Calculated properties

## initially clean Mo(100) after adsorption of 10.1 F atoms per nm², 0.79 nm² cell
r2SCAN+rVV10 results
remark: r2SCAN+rVV10's magnetism here may be an artefact
q_F from Bader charge analysis, averaged over added F with 2 Mo in the first coordination shell: -0.70 e
mean F-Mo bond distance for added F coordinated to 2 Mo: 2.111 angstrom

## reorganized form of the bare monoclinic HfO2 (001) facet after HCl adsorption to a coverage of 2.8 nm⁻², 1.05 nm² cell
r2SCAN+rVV10 results
q_H from Bader charge analysis, averaged over added H with 1 O in the first coordination shell: 0.63 e
mean H-O bond distance for added H coordinated to 1 O: 0.976 angstrom

## initially bare InP(110), after adsorbing 16.3 H per nm², 1.47 nm² cell
r2SCAN+rVV10 results
remark: a rebuilt layer, which a real surface needn't reach
q_H from Bader charge analysis, averaged over added H with 1 P in the first coordination shell: -0.50 e
mean H-P bond distance for added H coordinated to 1 P: 1.414 angstrom

## fully dehydroxylated, siloxane-bridged α-quartz SiO2(0001) following uptake of 0.7 HCl/nm² on the clean surface, 1.44 nm² cell
r2SCAN+rVV10 results
remark: a rebuilt layer, which a real surface needn't reach
q_Cl from Bader charge analysis, averaged over added Cl with 1 Si in the first coordination shell: -0.78 e
mean Cl-Si bond distance for added Cl coordinated to 1 Si: 2.010 angstrom

## AlN (10-10) surface, bare before adsorption, with 2.2 × 10¹⁴ H atoms/cm² adsorbed, 0.93 nm² cell
r2SCAN+rVV10 results
q_H from Bader charge analysis, averaged over added H with 1 N in the first coordination shell: 0.35 e
mean H-N bond distance for added H coordinated to 1 N: 1.022 angstrom

## initially unpassivated cubic TaN(100) with fluorine adsorbed to an areal density of 10.4 atoms/nm², 0.77 nm² cell
r2SCAN+rVV10 results
remark: r2SCAN+rVV10's magnetism here may be an artefact; the slab may be too thin; the starting surface has a lower form
q_F from Bader charge analysis, averaged over added F with 1 Ta in the first coordination shell: -0.61 e
mean F-Ta bond distance for added F coordinated to 1 Ta: 1.856 angstrom

## initially bare NiAl(110), after adsorbing 17.3 H per nm², 0.92 nm² cell
r2SCAN+rVV10 results
mean Bader charge (added H bonded to 1 Al and 1 Ni): -0.56 e
mean H-Ni bond length (added H bonded to 1 Al and 1 Ni): 1.564 Å
mean H-Al bond length (added H bonded to 1 Al and 1 Ni): 1.828 Å

## hydroxylated bixbyite In2O3(111), with 3.4 bridging OH per nm², after adsorbing 3.4 HF per nm², 1.78 nm² cell
r2SCAN+rVV10 results
remark: a rebuilt layer, which a real surface needn't reach
q_H from Bader charge analysis, averaged over added H with 1 O in the first coordination shell: 0.64 e
mean H-O bond distance for added H coordinated to 1 O: 0.983 angstrom

## (0001)-oriented α-Al2O3 with 2.9 HCl/nm² adsorbed on a previously adsorbate-free surface, 1.37 nm² cell
r2SCAN+rVV10 results
q_H from Bader charge analysis, averaged over added H with 1 O in the first coordination shell: 0.63 e
mean H-O bond distance for added H coordinated to 1 O: 0.973 angstrom

## initially clean Ir(111) after adsorption of 5.2 H atoms per nm², 0.76 nm² cell
r2SCAN+rVV10 results
q_H from Bader charge analysis, averaged over added H with 1 Ir in the first coordination shell: -0.06 e
mean H-Ir bond distance for added H coordinated to 1 Ir: 1.584 angstrom

## silicon (100)-(2×1) with a single hydrogen on each dimer atom, after adsorbing 2.5 HF per square nanometre, 1.18 nm² cell
r2SCAN+rVV10 results
remark: a rebuilt layer, which a real surface needn't reach
q_F from Bader charge analysis, averaged over added F with 1 Si in the first coordination shell: -0.88 e
mean F-Si bond distance for added F coordinated to 1 Si: 1.589 angstrom

## initially bare CoSi2(111), ending in a Si-Co-Si trilayer, after adsorbing 3.6 H per nm², 1.10 nm² cell
r2SCAN+rVV10 results
mean Bader charge (added H bonded to 1 Co and 1 Si): -0.46 e
mean H-Co bond length (added H bonded to 1 Co and 1 Si): 1.591 Å
mean H-Si bond length (added H bonded to 1 Co and 1 Si): 1.707 Å

## initially bare bixbyite Y2O3(111), after adsorbing 4.6 HF per nm², 1.94 nm² cell
r2SCAN+rVV10 results
remark: a rebuilt layer, which a real surface needn't reach
q_H from Bader charge analysis, averaged over added H with 1 O in the first coordination shell: 0.55 e
mean H-O bond distance for added H coordinated to 1 O: 0.960 angstrom

## initially bare β-Si3N4(10-10), after adsorbing 2.3 HCl per nm², 1.32 nm² cell
r2SCAN+rVV10 results
remark: a rebuilt layer, which a real surface needn't reach
q_Cl from Bader charge analysis, averaged over added Cl with 1 Si in the first coordination shell: -0.79 e
mean Cl-Si bond distance for added Cl coordinated to 1 Si: 2.043 angstrom

## (-111) surface of monoclinic ZrO2, bare at first, then loaded with 10.5 HBr per nm², 1.33 nm² cell
r2SCAN+rVV10 results
remark: a rebuilt layer, which a real surface needn't reach
q_Br from Bader charge analysis, averaged over added Br with 1 Zr in the first coordination shell: -0.59 e
mean Br-Zr bond distance for added Br coordinated to 1 Zr: 2.600 angstrom

## rearranged hydroxyl-terminated (OH) hexagonal La2O3(0001) slab in which Cl atoms replace 2.5 OH groups per nm², 1.20 nm² cell
r2SCAN+rVV10 results
q_Cl from Bader charge analysis, averaged over added Cl with 3 La in the first coordination shell: -0.78 e
mean Cl-La bond distance for added Cl coordinated to 3 La: 3.059 angstrom

## initially bare Cu(110), after adsorbing 11.2 F per nm², 0.72 nm² cell
r2SCAN+rVV10 results
remark: a rebuilt layer, which a real surface needn't reach
q_F from Bader charge analysis, averaged over added F with 3 Cu in the first coordination shell: -0.71 e
mean F-Cu bond distance for added F coordinated to 3 Cu: 2.062 angstrom

## a-InGaZnO4 with surface OH (rearranged structure) after OH → Br exchange at 1.7 sites/nm², 1.16 nm² cell
r2SCAN+rVV10 results
remark: one patch of a glass that a learned potential made
q_Br from Bader charge analysis, averaged over added Br with 1 In in the first coordination shell: -0.60 e
mean Br-In bond distance for added Br coordinated to 1 In: 2.562 angstrom

## wurtzite ZnO(10-10) with 17.9 H/nm² adsorbed on the bare surface, 1.34 nm² cell
r2SCAN+rVV10 results
remark: a rebuilt layer, which a real surface needn't reach
q_H from Bader charge analysis, averaged over added H with 1 O in the first coordination shell: 0.60 e
mean H-O bond distance for added H coordinated to 1 O: 0.971 angstrom

## Si0.5Ge0.5(100), with OH on each dimer's Si and H on its Ge, on alternate sides of the row, after replacing 3.3 OH per nm² by Cl, 1.23 nm² cell
r2SCAN+rVV10 results
remark: one random arrangement of the alloy
q_Cl from Bader charge analysis, averaged over added Cl with 1 Si in the first coordination shell: -0.78 e
mean Cl-Si bond distance for added Cl coordinated to 1 Si: 2.075 angstrom

## N-covered Ge(100) at 9.4 N atoms/nm², starting from the clean p(2×2) buckled-dimer surface, 1.28 nm² cell
r2SCAN+rVV10 results
remark: a rebuilt layer, which a real surface needn't reach
average Bader charge of added N bonded to 3 Ge, at least one of which lies more than 0.6 Å above it: -1.56 e
avg. N-Ge bond length (added N bonded to 3 Ge, ≥1 of them over 0.6 Å above it): 1.883 angstrom

## initially clean Ru(0001) after adsorption of 4.0 S atoms per nm², 0.76 nm² cell
r2SCAN+rVV10 results
mean Bader charge (added S bonded to 3 Ru, in an hcp hollow): -0.52 e
mean S-Ru bond length (added S bonded to 3 Ru, in an hcp hollow): 2.309 Å

## clean (10-10) surface of GaN following HCl adsorption to a coverage of 9.1 molecules/nm², 0.99 nm² cell
r2SCAN+rVV10 results
remark: a rebuilt layer, which a real surface needn't reach
q_Cl from Bader charge analysis, averaged over added Cl with 1 Ga in the first coordination shell: -0.58 e
mean Cl-Ga bond distance for added Cl coordinated to 1 Ga: 2.136 angstrom

## initially clean Al(100) after adsorption of 25.1 F atoms per nm², 1.27 nm² cell
r2SCAN+rVV10 results
remark: a rebuilt layer, which a real surface needn't reach
q_F from Bader charge analysis, averaged over added F with 2 Al in the first coordination shell: -0.90 e
mean F-Al bond distance for added F coordinated to 2 Al: 1.850 angstrom